Crystal & System & Functional & Remark & Log10 of the uptake rate on W(110) over that on Si3N4 (250 °C) \\
\hline
clean W(110) vs. a-Si3N4 bearing 4.3 NH2/nm² and 4.3 NH/nm² & initial uptake of MoCl5 after the inhibitor HCOOH (100 Pa; a full layer wherever it stays), precursor partial pressure 10 Pa & transition-state theory on r2SCAN+rVV10 (no better than guessing on published processes) & this method missed its lab check on sticking probabilities; first steps on ideal surfaces, not a film's selectivity; one patch of a glass that a learned potential made; the slab has a lower form; this approach missed its lab check on selectivity; uptake on Si3N4 may be too low & 6.1 \\